Simulation summary

rhombohedral bismuth ferrite (R-3) by r2SCAN+U => electron DOS effective mass 7.0 m0, 300 K effective density of conduction-band states NC 4.7e+20 cm^-3, splitting between the lowest CB and the next like-spin CB 0.02 eV, mh* 5.1 m0, hole DOS mass mdh 5.8 m0, valence band effective density of states Nv at 300 K 3.5e+20 cm^-3
monoclinic Ca2YWO6 (C2/m) by r2SCAN+U => electron DOS effective mass 2.4 m0, 300 K effective density of conduction-band states NC 9.4e+19 cm^-3, splitting between the lowest CB and the next like-spin CB 0.11 eV, mh* 5.8 m0, hole DOS mass mdh 8.5 m0, valence band effective density of states Nv at 300 K 6.2e+20 cm^-3
orthorhombic Ba3Ca(CN2)N2 (Pnma) by DFT-r2SCAN => electron DOS effective mass 1.1 m0, 300 K effective density of conduction-band states NC 2.8e+19 cm^-3, splitting between the lowest and second-lowest conduction bands 0.02 eV, mh* 12 m0, hole DOS mass mdh 15 m0, valence band effective density of states Nv at 300 K 1.4e+21 cm^-3
monoclinic BaGe(AsO4)2 (C2/m) by DFT-r2SCAN => electron DOS effective mass 0.48 m0, 300 K effective density of conduction-band states NC 8.3e+18 cm^-3, splitting between the lowest and second-lowest conduction bands 1.97 eV, mh* 2.6 m0, hole DOS mass mdh 5.1 m0, valence band effective density of states Nv at 300 K 2.9e+20 cm^-3
trigonal NiGeIrO6 (P-31c) by r2SCAN+U => electron DOS effective mass 3.4 m0, 300 K effective density of conduction-band states NC 1.6e+20 cm^-3, splitting between the lowest CB and the next like-spin CB 0.00 eV, mh* 2.5 m0, hole DOS mass mdh 3.4 m0, valence band effective density of states Nv at 300 K 1.6e+20 cm^-3
rhombohedral UNpO4 (R-3m) by r2SCAN+U => electron DOS effective mass 5.1 m0, 300 K effective density of conduction-band states NC 2.9e+20 cm^-3, splitting between the lowest CB and the next like-spin CB 0.08 eV, energy separation to the opposite-spin conduction band minimum 0.89 eV, mh* 5.4 m0, hole DOS mass mdh 7.0 m0
tetragonal Rb2NaNbTe4 (I-42m) by r2SCAN+rVV10 => electron DOS effective mass 0.80 m0, 300 K effective density of conduction-band states NC 1.8e+19 cm^-3, splitting between the lowest and second-lowest conduction bands 0.04 eV, mh* 0.76 m0, hole DOS mass mdh 1.6 m0, valence band effective density of states Nv at 300 K 4.9e+19 cm^-3
TlCaCo2Br8 (P-1) by r2SCAN+U+rVV10 => electron DOS effective mass 3.1 m0, 300 K effective density of conduction-band states NC 1.4e+20 cm^-3, splitting between the lowest CB and the next like-spin CB 2.50 eV, mh* 5.9 m0, hole DOS mass mdh 7.1 m0, valence band effective density of states Nv at 300 K 4.7e+20 cm^-3
monoclinic CaMg4V3O12 (Cc) by r2SCAN+U => electron DOS effective mass 15 m0, 300 K effective density of conduction-band states NC 1.5e+21 cm^-3, splitting between the lowest CB and the next like-spin CB 0.00 eV, energy separation to the opposite-spin conduction band minimum 0.02 eV, mh* 47 m0, hole DOS mass mdh 12 m0
rhombohedral NiSb3(PO4)6 (R3) by r2SCAN+U => electron DOS effective mass 9.5 m0, 300 K effective density of conduction-band states NC 7.4e+20 cm^-3, splitting between the lowest CB and the next like-spin CB 1.69 eV, energy separation to the opposite-spin conduction band minimum 2.69 eV, mh* 24 m0, hole DOS mass mdh 18 m0
monoclinic Cr4O(PO4)2 (P21/c) by r2SCAN+U => electron DOS effective mass 18 m0, 300 K effective density of conduction-band states NC 1.8e+21 cm^-3, splitting between the lowest CB and the next like-spin CB 0.00 eV, mh* 44 m0, hole DOS mass mdh 14 m0, valence band effective density of states Nv at 300 K 1.3e+21 cm^-3
tetragonal Rb2MgGeTe4 (I-42m) by r2SCAN+rVV10 => electron DOS effective mass 0.41 m0, 300 K effective density of conduction-band states NC 6.5e+18 cm^-3, splitting between the lowest and second-lowest conduction bands 2.53 eV, mh* 0.85 m0, hole DOS mass mdh 2.9 m0, valence band effective density of states Nv at 300 K 1.2e+20 cm^-3
Li2(BF4)F (I41/amd) by DFT-r2SCAN => electron DOS effective mass 0.71 m0, 300 K effective density of conduction-band states NC 1.5e+19 cm^-3, splitting between the lowest and second-lowest conduction bands 2.87 eV, mh* 30 m0, hole DOS mass mdh 35 m0, valence band effective density of states Nv at 300 K 5.3e+21 cm^-3
orthorhombic LiIO2F2 (Cmcm) by DFT-r2SCAN => electron DOS effective mass 4.1 m0, 300 K effective density of conduction-band states NC 2.1e+20 cm^-3, splitting between the lowest and second-lowest conduction bands 0.36 eV, mh* 2.0 m0, hole DOS mass mdh 8.5 m0, valence band effective density of states Nv at 300 K 6.2e+20 cm^-3
triclinic Ca2Mg(PO4)2·2H2O (P-1) by DFT-r2SCAN => electron DOS effective mass 0.49 m0, 300 K effective density of conduction-band states NC 8.7e+18 cm^-3, splitting between the lowest and second-lowest conduction bands 0.98 eV, mh* 3.8 m0, hole DOS mass mdh 3.7 m0, valence band effective density of states Nv at 300 K 1.8e+20 cm^-3
orthorhombic CsMgPdF5 (Imma) by DFT-r2SCAN => electron DOS effective mass 7.6 m0, 300 K effective density of conduction-band states NC 5.2e+20 cm^-3, splitting between the lowest and second-lowest conduction bands 0.19 eV, mh* 1.4 m0, hole DOS mass mdh 4.0 m0, valence band effective density of states Nv at 300 K 2e+20 cm^-3
rhombohedral Ba4AgF10 (R-3m) by DFT-r2SCAN => electron DOS effective mass 1.2 m0, 300 K effective density of conduction-band states NC 3.3e+19 cm^-3, splitting between the lowest CB and the next like-spin CB 4.79 eV, energy separation to the opposite-spin conduction band minimum 4.67 eV, mh* 2.5 m0, hole DOS mass mdh 4.8 m0
triclinic C8H6CrO4 (P-1) by r2SCAN+rVV10 => electron DOS effective mass 15 m0, 300 K effective density of conduction-band states NC 1.5e+21 cm^-3, splitting between the lowest and second-lowest conduction bands 0.01 eV, mh* 49 m0, hole DOS mass mdh 23 m0, valence band effective density of states Nv at 300 K 2.8e+21 cm^-3
orthorhombic Al4SnS7 (Pmn21) by DFT-r2SCAN => electron DOS effective mass 2.7 m0, 300 K effective density of conduction-band states NC 1.1e+20 cm^-3, splitting between the lowest and second-lowest conduction bands 0.00 eV, mh* 2.7 m0, hole DOS mass mdh 5.3 m0, valence band effective density of states Nv at 300 K 3.1e+20 cm^-3
trigonal K3As2Br9 (P-3m1) by r2SCAN+rVV10 => electron DOS effective mass 0.36 m0, 300 K effective density of conduction-band states NC 5.5e+18 cm^-3, splitting between the lowest and second-lowest conduction bands 0.77 eV, mh* 1.0 m0, hole DOS mass mdh 2.8 m0, valence band effective density of states Nv at 300 K 1.2e+20 cm^-3
triclinic MgGa2TeSe3 (P1) by r2SCAN+rVV10 => electron DOS effective mass 0.22 m0, 300 K effective density of conduction-band states NC 2.5e+18 cm^-3, splitting between the lowest and second-lowest conduction bands 0.62 eV, mh* 0.79 m0, hole DOS mass mdh 1.8 m0, valence band effective density of states Nv at 300 K 6.1e+19 cm^-3
Na2MnCr2Se6 (C2/m) by DFT-r2SCAN => electron DOS effective mass 1.6 m0, 300 K effective density of conduction-band states NC 4.9e+19 cm^-3, splitting between the lowest CB and the next like-spin CB 0.27 eV, energy separation to the opposite-spin conduction band minimum 0.90 eV, mh* 1.7 m0, hole DOS mass mdh 2.2 m0
columbite-type magnesium metavanadate by DFT-r2SCAN => electron DOS effective mass 7.1 m0, 300 K effective density of conduction-band states NC 4.8e+20 cm^-3, splitting between the lowest and second-lowest conduction bands 0.00 eV, mh* 3.2 m0, hole DOS mass mdh 4.1 m0, valence band effective density of states Nv at 300 K 2.1e+20 cm^-3
Rb3MnO4 (C2) by r2SCAN+U => electron DOS effective mass 4.4 m0, 300 K effective density of conduction-band states NC 2.3e+20 cm^-3, splitting between the lowest CB and the next like-spin CB 0.11 eV, energy separation to the opposite-spin conduction band minimum 0.46 eV, mh* 11 m0, hole DOS mass mdh 8.7 m0